CH$_{3}$CH$_{2}$I(ads) → CH$_{3}$CHI(ads) + H(ads) on MeCp-covered Rh(111) (1.9 MeCp/nm²), surface cell area 1.57 nm²
functional: harmonic transition-state theory on optB88-vdW//rev-vdW-DF2
remark: the same calculation in rev-vdW-DF2 missed its lab check on clean surfaces' barriers; only an estimate, as no saddle converged; further bonds break past the saddle
log10 of the rate constant of the forward reaction in s⁻¹ at 200 °C: 6.0
log10 of the rate constant of the forward reaction in s⁻¹ at 300 °C: 7.1
log10 of the rate constant of the forward reaction in s⁻¹ at 400 °C: 7.8

quartz-type germanium dioxide, substitutional sulfur impurity at the oxygen site (S$_{\mathrm{O}}$), charge +1, spin 1/2, about C1 symmetry, nucleus: O with 2 Ge at 1.74 to 1.75 Å, 2.98 Å from the atom with the most spin
functional: DFT-HSE06
remark: a lower, rearranged state exists
a$_{iso}$(¹⁷O): -9.82 MHz
anisotropic part b of the ¹⁷O hyperfine interaction (A∥ = a$_{iso}$ + 2b): -4.67 MHz
eQV_zz/h at the ¹⁷O nucleus: -7.41 MHz
asymmetry parameter η: 0.52
∫(ρ↑ − ρ↓) dV over the atom's Voronoi cell: 0.028 electrons
site-projected net spin of s character (PAW sphere): 0.001 electrons

amorphous InGaO_x (In/Ga = 1/1), In atom (neighbours O at 2.02, 2.08, 2.23 and 2.24 Å; H at 1.79 Å; nearest metal Ga at 2.89 Å; 1.79 Å from the defect) at an O vacancy holding two H (charge +2; as one H on metal and a hydroxyl; the missing O was bonded to 3 In and 1 Ga; nearest metals In at 2.0 Å, In at 2.2 Å, Ga at 2.4 Å, In at 2.8 Å and In at 3.8 Å)
functional: LAK ΔSCF on r2SCAN geometries
remark: not checked against measurements; a learned potential made the glass; without the cell's charged background, about 0.2 eV higher per unit of positive charge
In 3d binding energy relative to the average for indium in the defect-free film: 0.26 eV

NbSi2 (P6222), In on Si's site
functional: DFT-r2SCAN
remark: not checked against measurements
solution energy of In relative to bulk In and bulk Si: 1.75 eV

transition state in the aqueous cleavage of the Ge-Si bond of Ge(SiH3)3-SiH3 (a cluster model of SiGe) by HF with H3O⁺, 3 further explicit waters, etchant at 1 mol/L, its parts already together, direct path with no adduct; at this point: Ge-F forms, Ge-Si breaks and 3 H transfers
functional: B3LYP-D4/C-PCM
distance between the central Ge and the leaving Si: 2.648 Å
imaginary frequency magnitude: 1301 cm⁻¹
d(Ge–F) of the forming bond: 2.860 Å
∠(forming bond, bond to LG): 156 degrees

amorphous GaZnO_x (Ga/Zn = 5/1), O atom (bonded to 3 Ga; 2.65 Å from the defect) at interstitial H (charge -1; as H on metal; nearest metals Ga at 1.6 Å, Ga at 2.3 Å, Ga at 2.6 Å, Ga at 3.0 Å and Ga at 3.2 Å)
functional: HSE06 on r2SCAN geometries
remark: such values missed their lab check; a learned potential made the glass; usually not the lowest form at this charge
NQCC C_Q for ¹⁷O: 6.03 MHz

gallium vacancy near the interface of Al$_{2}$SiO$_{5}$ with the (0001) surface of GaN, d = 4.1 Å from interface 2 into GaN, (000-1) N-face of GaN abutting Al$_{2}$SiO$_{5}$, NN: 4 N
functional: DFT-HSE06
remark: one site in one model; the defect moves or rebonds away from this site
net spin moment, q = +3: 0.00 μ_B
shortest N···N separation across the vacancy, charge state +3: 1.52 Å

tungsten carbide (No. 187), free-standing (0001) nanofilm (thickness 1.28 nm), 9 atomic planes, W termination on each side, ordered H adsorption on the top surface at 6.8 atoms nm⁻²
functional: PBEsol on rescaled r2SCAN geometries
remark: not checked against measurements
adsorption energy per H atom relative to ½ H$_{2}$ (negative = bound, no ZPE): -0.93 eV